We ran r2SCAN+rVV10 on the band of the Hf-O stretch of OH bonded to Hf (mixed with the motion of the slab's own bonds; the higher in wavenumber of 2 such; one mode per cell) at the reacting site before the step O-H* + O-Hf(OH)3* → (O)2Hf(OH)2* + H2O (earlier: HfCl4 binds at O-H and loses Cl as HCl, then H2O replaces the grafted group's Cl with OH, releasing HCl (three times)) on SiO2 (amorphous, surface OH: 4.1 nm⁻²) (1.5 nm² cell) (remark: such values missed their lab check in r2SCAN+rVV10; one small patch, and a learned potential made the glass; less sure, as it couples to atoms that were held) and found that its ω_harm is 709 1/cm and its harmonic vibrational frequency upon H-to-D isotopic substitution is 689 1/cm. We ran r2SCAN+rVV10 on a surface Al atom (bonded to 6 Al, and to F of the adsorbate; 0.4 Å above the adsorbate-free surface's top heavy atom; one of 2 alike) beside reacted XeF2 (split into Xe (with no bond to the surface) and 2 × F (on Al)) on adsorbate-free Al(111) (coverage 0.91 per nm²) (remark: other products may be lower) and found that its shortest Al–Al bond is 2.86 Å, its maximum bond distance r_max(Al–Al) is 2.87 Å and its substrate–adsorbate bond distance d(Al–F) is 1.68 Å. We ran rev-vdW-DF2 on solid Ga(iPr-guan)2Cl (molecular crystal, space group P21/c, 4 formula units per primitive cell, hypothetical packing copied from the Al analogue) and found that its ρ_calc is 1.282 g/cm3 and its lattice repeat distance along the unique axis is 9.574 Å. We ran r2SCAN ΔSCF on r2SCAN+rVV10 geometries on a surface O atom (bonded to 3 Al, and to Ti of the adsorbate; 0.1 Å below the adsorbate-free surface's top heavy atom; one of 3 alike) beside intact adsorbed Ti(OMe)4 on clean (0001) face of Al2O3 in the alpha phase (coverage 0.73 per nm²) (remark: its lab check passed, but had no case like this) and found that its O 1s binding energy (referenced to the vacuum level of the adsorbate-free surface, calibrated to one measured line) is 535.84 eV, its O 1s binding energy shift relative to the substrate peak is 0.50 eV, its initial-state contribution to the O 1s core-level shift relative to the substrate peak is 0.56 eV and its O 1s core-level shift from the substrate line (final-state part only) is -0.06 eV. We ran r2SCAN on N on O's site next to Si on Ga's site in InGaZnO4 (P2/m) (with its cations ordered, on the O site with 2 Ga + 2 Zn neighbours at a mean 2.03 Å, net spin 0 μB at charge +2 and 1 μB at charge +1, in a metastable form at charge +2) (remark: one charge would lose its carrier to a band; one vibration describes it poorly; such values missed their lab check) and found that its ħΩ (charge +2, +2/+1 configuration coordinate) is 32 meV and its ħΩ (charge +1, +2/+1 configuration coordinate) is 29 meV. We ran r2SCAN ΔSCF on C on O's site next to Ta on Zr's site in monoclinic ZrO2 (P21/c) (charge -1, on the O site with 4 Zr at 2.15 to 2.27 Å, atom: C with 1 Ta at 1.98 Å and 3 Zr at 2.18 to 2.24 Å, part of the defect) (remark: such values missed their lab check; less sure, as charge may have moved towards the hole) and found that its ΔE_B(C 1s) relative to C_i (q = +4) is -11.45 eV and its final-state screening term in ΔE_B(C 1s) relative to C_i(q = +4) is -1.59 eV. When an O vacancy near the interface of Si2N2O on Si(001) (1.8 Å into the amorphous Si2N2O from interface 2, at a site bonded to 2 Si) is calculated with TASK (remark: one site in one model; one charge is only metastable; the defect moves or rebonds away from this site; its rebonding leaves an atom further out short of a bond; the same calculation in HSE06 missed its lab check), the thermodynamic transition level ε(+2/+1) relative to the Si valence band maximum is -1.25 eV. We ran G0W0@ωB97X-D3(BJ)//ωB97X-D3(BJ) on gaseous SnCl3(OtBu) (name: (tert-butoxo)trichlorotin) (remark: not checked against measurements) and found that its binding energy of the occupied level numbered 2 from the HOMO, degenerate sets counted once is 11.2 eV, its binding energy of the occupied level numbered 3 from the HOMO, degenerate sets counted once is 12.1 eV, its binding energy of the occupied level numbered 4 from the HOMO, degenerate sets counted once is 12.4 eV, its binding energy of the occupied level numbered 5 from the HOMO, degenerate sets counted once is 12.6 eV, its binding energy of the occupied level numbered 6 from the HOMO, degenerate sets counted once is 13.0 eV and its binding energy of the occupied level numbered 7 from the HOMO, degenerate sets counted once is 13.6 eV. We ran r2SCAN on an O atom (bonded to 1 In, 2 Ga and 1 Zn; 2.58 Å from the defect) at an O vacancy (charge 0; the missing O was bonded to 2 In, 1 Ga and 1 Zn; nearest metals In at 1.9 Å, Ga at 2.2 Å, Zn at 2.4 Å, In at 2.8 Å and Ga at 3.5 Å) in amorphous In-Ga-Zn oxide (In:Ga:Zn = 2:3:1) (remark: such values missed their lab check; a learned potential made the glass) and found that its ¹⁷O NMR quadrupolar coupling parameter C_Q is -1.70 MHz and its η_Q is 0.77. We ran HSE06 on the calcium–nitrogen complex (Ca_Hf–N_O) in monoclinic HfO2 (No. 14) (charge 0, spin 1/2, on the O site with 3 Hf at a mean 2.08 Å, about C1 symmetry, nucleus: Ca with 6 O at 2.18 to 2.38 Å and 1 N at 2.43 Å, part of the defect, 2.43 Å from the atom with the most spin) and found that its C_Q(⁴³Ca) is -3.90 MHz, its quadrupolar asymmetry parameter η_Q is 0.32, its spin-up minus spin-down electron count in the atom's Voronoi cell is 0.026 electrons, its l = 1 component of the spin population in the atom's PAW sphere is 0.002 electrons and its d-orbital spin population in the atom's PAW sphere is 0.015 electrons. When a Zn atom (neighbours O at 2.06, 2.07, 2.09 and 2.29 Å; H at 1.74 Å; nearest metal Zn at 2.78 Å; 1.74 Å from the defect) at an O vacancy with one H 2.3 Å away (charge -1; as H on metal; the missing O was bonded to 1 In and 3 Zn; the metals nearest to the vacant site are In at 1.9 Å, Zn at 2.0 Å, Zn at 2.2 Å, Zn at 2.2 Å and In at 3.0 Å) in amorphous InZnO_x (In/Zn = 1/1) is calculated with r2SCAN (remark: such values missed their lab check; a learned potential made the glass; it may ionize in a larger cell; metals trap two of the electrons, and in HSE06 such forms are almost never as stable as charge +1), the nuclear quadrupole coupling constant C_Q of ⁶⁷Zn is -8.2 MHz and the η_Q is 0.43. When Ir(acac)(CO)2* = Ir(CO)2* + acac* on Ir(211) (Al precoverage 4.4 nm⁻²) (1.82 nm² cell, acac: acetylacetonate) is calculated with harmonic transition-state theory on optB88-vdW//rev-vdW-DF2 (remark: the same calculation in rev-vdW-DF2 missed its lab check on clean surfaces' barriers; no saddle, as the path falls straight to the products; may be too fast, as any rise to the separated fragments isn't counted), the log10 of the reactive sticking coefficient at 300 °C is 0.0. We ran PBEsol on randomly placed Ag atoms on Ni sites in NiSi (Pnma) (3.1 per 100 lattice sites, or 6% of the Ni sites) and found that its rms displacement u_rms of atoms from their lattice sites is 0.08 Å and its peak principal strain w.r.t. the perfect crystal of equal volume, any cell, error up to 2 percentage points is 1.4 %. When a Si atom (in SiH2; bonded to 2 H, and to 4 Cu of the surface) of reacted SiH2I2 (split into SiH2 (on Cu) and 2 × I (on Cu)) on adsorbate-free Cu(100) (coverage 0.99 per nm²) is calculated with PBEsol ΔSCF on r2SCAN+rVV10 geometries (remark: not checked against measurements; other products may be lower), the vacuum-referenced Si 2p3/2 binding-energy shift (work function of the adsorbate-free surface added) vs. gas-phase SiH2I2 (Si bonded to 2 H and 2 I) is -4.05 eV. We ran RPBE//r2SCAN+rVV10 on the reaction O-In(acac)2* + H2O → O-In(OH)(acac)* + Hacac (co-reactant's ligand exchange; following O-H* + In(acac)3 → O-In(acac)2* + Hacac; the grafted In is bonded to one O and one OH of the surface) on hydroxylated bixbyite In2O3(111) with 3.4 bridging OH/nm² (1.78 nm² cell) (remark: r2SCAN+rVV10 missed its lab check on barriers; a higher saddle may lie on the way; a lower path may exist; the barrier may be largely the molecule's release from another site) and found that its energy barrier measured from the adsorbed state is 1.23 eV, its apparent activation energy (TS relative to the separated reactants) is 0.70 eV, its E_b,rev referenced to the adsorbed products is 0.40 eV and its overall activation energy, largest rise from any state to a later one, with desorption included is 1.23 eV. We ran harmonic transition-state theory on rev-vdW-DF2 on the reaction NiCp(NO)* + H* → Ni(NO)* + CpH* on Si-terminated NiSi2(111) precovered with 7.8 H per nm² (1.15 nm² cell) (remark: this method missed its lab check on clean surfaces' barriers; the layer rearranges into a higher form than its reference, and a lower one may exist; the surface itself rearranges; DFT didn't follow the whole path; may be too fast, as any rise to the separated fragments isn't counted) and found that its base-10 logarithm of the per-site forward rate constant in s⁻¹ at 200 °C and unit coverages is 4.3, its base-10 logarithm of the per-site forward rate constant in s⁻¹ at 300 °C and unit coverages is 5.8 and its base-10 logarithm of the per-site forward rate constant in s⁻¹ at 400 °C and unit coverages is 6.8.